DFT results

Crystal & Space group & System & Theory & Remark & Result \\
\hline
In3AlSb2As2 & R3m & +2.4% biaxial strain in the (0001) plane, other dimensions held & DFT (r2SCAN) & - & N(E) within ~0.2 eV of E_F 0.030 states/eV per atom; energy relative to the unstrained structure 12.63 meV/atom; average of the two in-plane principal stresses (tension taken as positive) 2.636 GPa \\
Rh4IrAl5 & P4/mmm & - & DFT-PBEsol & - & N(E) within ~0.2 eV of E_F 0.246 states/eV per atom; G_Hill 109.9 GPa; Young's modulus (Voigt–Reuss–Hill average) 282.6 GPa; C11 346.4 GPa; C12 156.5 GPa; C13 157.1 GPa \\
magnesium zirconium arsenide (MgZr₃As) & Pm3̄m & - & DFT (LDA) & - & N(E) within ~0.2 eV of E_F 0.741 states/eV per atom; G_Hill 41.79 GPa; Young's modulus (Voigt–Reuss–Hill average) 109.6 GPa; C11 245.2 GPa; C12 22.23 GPa; C44 18.57 GPa \\
WTiSi3C5 & P3m1 & -2.4% uniaxial strain along [11-20], other dimensions held & HISS & doubtful: the cells may differ in a second way, such as a distortion that only some of them made, so their differences needn't come from the stated change & N(E) within ~0.2 eV of E_F 0.128 states/eV per atom; energy relative to the unstrained structure 4.808 meV/atom; stress along the uniaxial loading direction (positive for tension) -9.398 GPa \\
CHf₂Sn MAX phase & P6₃/mmc & [11̄00]–[0001] shear strain: +6.75% & OFR2 & - & N(E) within ~0.2 eV of E_F 0.384 states/eV per atom \\
Rh-Zn compound Rh₃Zn & Pmmm & - & hybrid DFT (HSE06) & - & N(E) within ~0.2 eV of E_F 0.724 states/eV per atom; ⟨v_F⟩ 3.881 10⁵ m/s \\
Nb-Ni compound NbNi₃ & Pm3̄m & - & SCAN & - & N(E) within ~0.2 eV of E_F 1.432 states/eV per atom; ⟨v_F⟩ 1.666 10⁵ m/s; spin polarisation of the electronic states near the Fermi level 62.41 %; highest spin moment of any atom 0.358 μB \\
Au-Zn compound AuZn₃ & P6₃/mmc & - & r2SCAN+SOC & - & N(E) within ~0.2 eV of E_F 0.212 states/eV per atom \\